compound; case; method; remark; result
adsorbed layer of SiCl on Si-terminated Mo3Si(110); lateral cell area: 1.35 nm²; optB88-vdW//rev-vdW-DF2; not checked against measurements; "average formation energy per adsorbate at a coverage of 0.7 nm⁻², relative to gas-phase SiH4, HCl and H2 -1.42 eV; average formation energy per adsorbate at a coverage of 3.0 nm⁻², relative to gas-phase SiH4, HCl and H2 -1.50 eV; average formation energy per adsorbate at a coverage of 4.4 nm⁻², relative to gas-phase SiH4, HCl and H2 -1.45 eV; average formation energy per adsorbate at a coverage of 5.9 nm⁻², relative to gas-phase SiH4, HCl and H2 -1.39 eV; average formation energy per adsorbate at a coverage of 7.4 nm⁻², relative to gas-phase SiH4, HCl and H2 -1.31 eV; average formation energy per adsorbate at a coverage of 8.9 nm⁻², relative to gas-phase SiH4, HCl and H2 -1.19 eV"
an adlayer of (CH3)3CN on Mo/N-terminated β-Mo2N(001); 1.08 nm² cell; RPBE//rev-vdW-DF2; not checked against measurements; "average formation energy per adsorbate at a coverage of 0.9 nm⁻², relative to gas-phase CH4, NH3 and H2 3.39 eV; average formation energy per adsorbate at a coverage of 1.9 nm⁻², relative to gas-phase CH4, NH3 and H2 3.49 eV; average formation energy per adsorbate at a coverage of 2.8 nm⁻², relative to gas-phase CH4, NH3 and H2 3.89 eV; average formation energy per adsorbate at a coverage of 3.7 nm⁻², relative to gas-phase CH4, NH3 and H2 4.09 eV"
an adlayer of CH on N-terminated ε-TaN(10-11); 1.12 nm² cell; r2SCAN+rVV10//rev-vdW-DF2; not checked against measurements; "ΔE_f per adsorbate at 0.9 nm^-2 vs. CH4(g) and H2(g), mean 0.22 eV; ΔE_f per adsorbate at 3.6 nm^-2 vs. CH4(g) and H2(g), mean 0.26 eV; ΔE_f per adsorbate at 4.5 nm^-2 vs. CH4(g) and H2(g), mean 0.69 eV; ΔE_f per adsorbate at 5.4 nm^-2 vs. CH4(g) and H2(g), mean 1.02 eV; ΔE_f per adsorbate at 7.1 nm^-2 vs. CH4(g) and H2(g), mean 1.43 eV; ΔE_f per adsorbate at 8.9 nm^-2 vs. CH4(g) and H2(g), mean 1.69 eV"
Si adatom overlayer on Cu(111); lateral cell area: 0.9 nm²; r2SCAN+rVV10//rev-vdW-DF2; lies above a mixture of thinner and denser layers in rev-vdW-DF2; "ΔE_f per adsorbate at 4.4 nm^-2 vs. SiH4(g) and H2(g), mean -0.18 eV; ΔE_f per adsorbate at 6.7 nm^-2 vs. SiH4(g) and H2(g), mean -0.22 eV; ΔE_f per adsorbate at 8.9 nm^-2 vs. SiH4(g) and H2(g), mean -0.29 eV; ΔE_f per adsorbate at 11.1 nm^-2 vs. SiH4(g) and H2(g), mean -0.36 eV"
N-adatom-covered C49-TiSi2(021) (Si-terminated, axes a < c < b); lateral cell area: 1.36 nm²; optB88-vdW//rev-vdW-DF2; "not checked against measurements; the surface itself rearranges; lies above a mixture of thinner and denser layers in rev-vdW-DF2"; "E_form per adsorbate (mean, 7.4 nm⁻², N2(g) reference) -1.10 eV; E_form per adsorbate (mean, 11.1 nm⁻², N2(g) reference) -1.02 eV"
N,N'-dimethylacetamidinate adlayer on the (111) surface of nickel; 0.85 nm² cell, Me-amd: N,N'-dimethylacetamidinate; rev-vdW-DF2; "not checked against measurements; at best metastable in rev-vdW-DF2; a forced packing, past saturation"; average formation energy per adsorbate at a coverage of 4.7 nm⁻², relative to gas-phase CH4, NH3 and H2 4.54 eV
CH2CHCH2 overlayer on Co(0001); lateral cell area: 0.85 nm²; rev-vdW-DF2; not checked against measurements; "ΔE_f per adsorbate at 1.2 nm^-2 vs. CH4(g) and H2(g), mean 1.89 eV; ΔE_f per adsorbate at 2.4 nm^-2 vs. CH4(g) and H2(g), mean 1.98 eV; ΔE_f per adsorbate at 3.5 nm^-2 vs. CH4(g) and H2(g), mean 2.04 eV; ΔE_f per adsorbate at 4.7 nm^-2 vs. CH4(g) and H2(g), mean 2.49 eV; ΔE_f per adsorbate at 5.9 nm^-2 vs. CH4(g) and H2(g), mean 2.89 eV"
(CH3)3CN overlayer on Mo(110); lateral cell area: 1.75 nm²; RPBE//rev-vdW-DF2; "not checked against measurements; the surface itself rearranges; a forced packing, past saturation"; "average formation energy per adsorbate at a coverage of 4.6 nm⁻², relative to gas-phase CH4, NH3 and H2 4.29 eV; average formation energy per adsorbate at a coverage of 5.1 nm⁻², relative to gas-phase CH4, NH3 and H2 4.89 eV"
CH/γ-TiAl(110) (Al-terminated); lateral cell area: 1.37 nm²; RPBE//rev-vdW-DF2; "not checked against measurements; the surface itself rearranges"; ΔE_f per adsorbate at 8.8 nm^-2 vs. CH4(g) and H2(g), mean 1.56 eV
adlayer of MoCp on Si-terminated hexagonal MoSi2(10-11); lateral cell area: 1.78 nm²; optB88-vdW//rev-vdW-DF2; "not checked against measurements; the surface itself rearranges; may be far too high, as forms that rebuild the surface were set aside"; average formation energy per adsorbate with respect to solid Mo, CH4 gas and H2 gas, 3.9 adsorbates/nm² 4.69 eV
an adlayer of EtCp on Ir(111); 1.61 nm² cell; optB88-vdW//rev-vdW-DF2; not checked against measurements; "ΔE_f per adsorbate at 0.6 nm^-2 vs. CH4(g) and H2(g), mean 4.70 eV; ΔE_f per adsorbate at 1.2 nm^-2 vs. CH4(g) and H2(g), mean 4.80 eV; ΔE_f per adsorbate at 1.9 nm^-2 vs. CH4(g) and H2(g), mean 4.87 eV; ΔE_f per adsorbate at 2.5 nm^-2 vs. CH4(g) and H2(g), mean 4.94 eV; ΔE_f per adsorbate at 3.1 nm^-2 vs. CH4(g) and H2(g), mean 5.52 eV"
(110) facet of Al3Ta, Al-terminated, with adsorbed Al atoms; lateral cell area: 1.4 nm²; RPBE//rev-vdW-DF2; "not checked against measurements; lies above a mixture of thinner and denser layers in rev-vdW-DF2"; integral formation energy per adsorbate at 15.1 nm⁻², Al(s) reference 0.04 eV
overlayer of N atoms on the mixed Ni/Si termination of NiSi(010) (axes chosen so that b < a < c); lateral cell area: 1.16 nm²; r2SCAN+rVV10//rev-vdW-DF2; "not checked against measurements; may be too high, as it was run without spin"; "E_form per adsorbate (mean, 0.9 nm⁻², N2(g) reference) -1.20 eV; E_form per adsorbate (mean, 3.5 nm⁻², N2(g) reference) -1.25 eV; E_form per adsorbate (mean, 5.2 nm⁻², N2(g) reference) -1.20 eV; E_form per adsorbate (mean, 6.9 nm⁻², N2(g) reference) -1.19 eV"
I adatom overlayer on Rh(111); lateral cell area: 1.01 nm²; optB88-vdW//rev-vdW-DF2; -; "E_form per adsorbate (mean, 7.0 nm⁻², I2(g) reference) -1.82 eV; E_form per adsorbate (mean, 7.9 nm⁻², I2(g) reference) -1.59 eV; E_form per adsorbate (mean, 8.9 nm⁻², I2(g) reference) -1.33 eV"
adlayer of CuCp on Al-terminated θ-CuAl2(001); lateral cell area: 1.83 nm²; r2SCAN+rVV10//rev-vdW-DF2; "not checked against measurements; the surface itself rearranges"; "average formation energy per adsorbate with respect to solid Cu, CH4 gas and H2 gas, 3.8 adsorbates/nm² 6.26 eV; average formation energy per adsorbate with respect to solid Cu, CH4 gas and H2 gas, 4.4 adsorbates/nm² 6.39 eV; average formation energy per adsorbate with respect to solid Cu, CH4 gas and H2 gas, 4.9 adsorbates/nm² 6.60 eV; average formation energy per adsorbate with respect to solid Cu, CH4 gas and H2 gas, 5.5 adsorbates/nm² 6.70 eV"
adlayer of atomic Si on Si-terminated tetragonal WSi2(112); lateral cell area: 1.24 nm²; r2SCAN+rVV10//rev-vdW-DF2; "not checked against measurements; at best metastable in rev-vdW-DF2"; ΔE_f per adsorbate at 19.3 nm^-2 vs. SiH4(g) and H2(g), mean 0.23 eV
adsorbed layer of NH on Si-terminated NiSi2(111); lateral cell area: 1.15 nm²; RPBE//rev-vdW-DF2; "not checked against measurements; the surface itself rearranges; at best metastable in rev-vdW-DF2; lies above a mixture of thinner and denser layers in rev-vdW-DF2"; ΔE_f per adsorbate at 11.3 nm^-2 vs. NH3(g) and H2(g), mean 0.66 eV
adlayer of SiCl on Si-terminated IrSi(011) (axes b < a < c); lateral cell area: 1.57 nm²; RPBE//rev-vdW-DF2; not checked against measurements; "average formation energy per adsorbate at a coverage of 7.6 nm⁻², relative to gas-phase SiH4, HCl and H2 -1.05 eV; average formation energy per adsorbate at a coverage of 10.2 nm⁻², relative to gas-phase SiH4, HCl and H2 -0.72 eV"
an adlayer of CH on Si/Ti-terminated Ti5Si3(0001); 1.44 nm² cell; rev-vdW-DF2; "not checked against measurements; the surface itself rearranges; the program warned about an electronic state"; ΔE_f per adsorbate at 9.7 nm^-2 vs. CH4(g) and H2(g), mean 1.21 eV
SiCl overlayer on Ru(0001); lateral cell area: 1.02 nm²; r2SCAN+rVV10//rev-vdW-DF2; "at best metastable in rev-vdW-DF2; a forced packing, past saturation"; average formation energy per adsorbate at a coverage of 15.7 nm⁻², relative to gas-phase SiH4, HCl and H2 -0.33 eV
an adlayer of atomic I on Co/Si-terminated CoSi2(110); 1.21 nm² cell; rev-vdW-DF2; not checked against measurements; "E_form per adsorbate (mean, 0.8 nm⁻², I2(g) reference) -1.51 eV; E_form per adsorbate (mean, 1.6 nm⁻², I2(g) reference) -1.50 eV; E_form per adsorbate (mean, 2.5 nm⁻², I2(g) reference) -1.51 eV; E_form per adsorbate (mean, 3.3 nm⁻², I2(g) reference) -1.51 eV; E_form per adsorbate (mean, 4.1 nm⁻², I2(g) reference) -1.52 eV; E_form per adsorbate (mean, 4.9 nm⁻², I2(g) reference) -1.50 eV"
adlayer of N(CH3)2 on Si-terminated PtSi(011) (axes b < a < c); lateral cell area: 1.58 nm²; RPBE//rev-vdW-DF2; not checked against measurements; average formation energy per adsorbate at a coverage of 5.1 nm⁻², relative to gas-phase CH4, NH3 and H2 1.86 eV
F adatom overlayer on W(110); lateral cell area: 1.14 nm²; RPBE//rev-vdW-DF2; -; "E_form per adsorbate (mean, 0.9 nm⁻², F2(g) reference) -3.55 eV; E_form per adsorbate (mean, 2.6 nm⁻², F2(g) reference) -3.60 eV; E_form per adsorbate (mean, 5.3 nm⁻², F2(g) reference) -3.60 eV; E_form per adsorbate (mean, 7.9 nm⁻², F2(g) reference) -3.58 eV; E_form per adsorbate (mean, 10.5 nm⁻², F2(g) reference) -3.54 eV; E_form per adsorbate (mean, 14.1 nm⁻², F2(g) reference) -3.45 eV"
O adatom overlayer on Pt(111); lateral cell area: 1.29 nm²; rev-vdW-DF2; "the surface itself rearranges; at best metastable in rev-vdW-DF2"; E_form per adsorbate (mean, 11.7 nm⁻², O2(g) reference) -0.73 eV